Computed values

| compound | space group | case | method | computed height of the onset of absorption above the band gap [eV] | refractive index at 450 nm | birefringence at 450 nm |
|---|---|---|---|---|---|---|
| MgCd₂S₃ | Cmc2₁ | gap: HSE06, wavelength: 450, thickness: 500 | an independent-particle absorption spectrum (r2SCAN, shifted to HSE06's gap) | 0.02 | 2.39 | 0.013 |